First-principles data

Formula, Symmetry, System, Functional, Remark, Result
rhombohedral MnNiS₂, R3̄m, -, LDA, -, ΔHf -0.40 eV per atom
cubic perovskite KNiF3, Pm-3m, "O substituting for F, 16.7% O", HSE06, not the ground state, calculated electronic gap between occupied and empty levels 0.785 eV; cell spin magnetic moment 5 μB; largest on-site spin moment 1.916 μB